DFT results

formula, symmetry, system, functional, result
La3PSe2, #12, -, HSE12s, density of electronic states g(E) within roughly 0.4 eV on either side of the Fermi level 0.373 states/eV per atom
Zr6Mn7 (10-11) surface, #166, 4.2 Å thick film, HSE06, vacuum work function 3.3 eV